DFT results

Within GGA-PBEsol, RuLa [#194] (remark: doubtful) is found to have a DOS near EF (about ±0.4 eV) of 0.609 states/eV per atom. A neutral H-site vacancy (V_H) in KPO2H2 [#15] (24-atom cell) was studied in GGA-PBEsol, where its net spin magnetisation per cell equals 1 Bohr magnetons.